DFT results

We ran LDA on HfVO4 in I-4m2, #119 and found that its DOS near E_F (about ±0.2 eV) is 0.575 states/eV per atom, its DOS spin polarization near E_F is 88.60 % and its largest local spin magnetic moment μ_spin is 0.904 μ_B.
When ScAg5As in P4/mmm, #123 is calculated with r2SCAN+rVV10, the DOS near E_F (about ±0.2 eV) is 0.510 states/eV per atom.